Computed values

Within PET-OMat-S (machine-learned potential), EuMg2Ge2 in I4/mmm is found to have an elastic constant C44 of 25.29 GPa, a Poisson's ratio (Hill average) of 0.256, a longitudinal speed of sound in a polycrystal of 4.113 km/s, a transverse speed of sound in a polycrystal of 2.356 km/s and an elastic Debye temperature of 274.6 K.

Within HSE06, Hg2Zn5O7 in I-4m2 is found to have a calculated band gap of 0.62 eV.

TiRhCu in Cmcm was studied in PBEsol, where its calculated band gap equals 0.00 eV.

KNiGaF6 in P312 (parallel spin alignment) was studied in r2SCAN, where its net magnetic moment equals 0.22 μB per atom.

VTe in Cmcm (in the unit cell of VSe) was studied in vdW-DF-cx, where its density of states within about 0.4 eV of the Fermi level equals 0.779 states/eV per atom and its largest spin moment on one atom equals 1.523 μB.

Within rVV10, NbW4PtAl2 in Pm is found to have a formation energy of -0.06 eV per atom.

Within AM05, LaLuO3 in P3m1 (-1.5% uniaxial strain along [11-20]) (remark: doubtful) is found to have a mean electron effective mass of 1.50 electron masses.

Within r2SCAN, V3O in I-42m is found to have a volume of 11.2 Å³ per atom.

Within r2SCAN, ScZrSnN in P-6m2 is found to have a formation energy of -1.36 eV per atom.

Within MS-PBEl, NbSn2S6 in C2/m (on the lattice of VSn2S6) is found to have a calculated band gap of 0.00 eV.

Y2Cr2CSi2 in C2/m was studied in r2SCAN, where its volume equals 15.9 Å³ per atom.

CTe2 in Pa-3 was studied in rev-vdW-DF2, where its calculated band gap equals 0.00 eV.

Within BLYP, Ba3Fe2GeO9 in P-3m1 is found to have a spin polarisation near the Fermi level of -1.98 % and a largest spin moment on one atom of 3.121 μB.

Ir3Ni2GeSi4 in Amm2 was studied in BLYP, where its calculated band gap equals 0.00 eV.

Within HSE06, Hf2PdN in Cmcm ([100] axis strained by +3%, remaining dimensions unchanged) is found to have a calculated band gap of 0.00 eV.

CdSc2SnO6 in R3 (+0.5% uniaxial strain along [0001]) was studied in r2SCAN, where its calculated smallest direct gap equals 3.297 eV.

C6H8N10O10 in P-1 was studied in r2SCAN+D3(BJ), where its calculated smallest direct gap equals 2.618 eV.

LuVBiO in Pmma was studied in r2SCAN, where its calculated band gap equals 0.00 eV.

Sn3O4 in Pbam was studied in HSE06 (remark: doubtful: it includes the strain energy of another functional's geometry), where its formation energy equals -1.36 eV per atom.

VRu3 in I4/mmm was studied in PET-OMat-S (machine-learned potential), where its formation energy equals -0.05 eV per atom.

Within PBEsol, WTeO6 in P-3 is found to have a median energy of the optical transitions of 4.442 eV and an energy relative to the R-3 order of -6.051 meV/atom.

CoNiV2Sb4 in P-3m1 (-0.75% biaxial strain in the (0001) plane) was studied in r2SCAN, where its strain normal to the (0001) plane equals 0.785 %.

Y2NiO4 in Cmce was studied in PBE+U, where its lattice constant a equals 5.332 Å, its lattice constant b equals 11.60 Å and its lattice constant c equals 5.622 Å.

LuCu6N8 in Fm-3m (in the unit cell of LuCu6O8) was studied in PBEsol, where its net magnetic moment equals 0.17 μB per atom.